Simulation summary

| compound | space group | theory | γ_surf [J/m2] |
|---|---|---|---|
| rhombohedral Ge₂Ir₂OsTi₂(112̄0) surface | R3m, #160 | r2SCAN | 2.07 |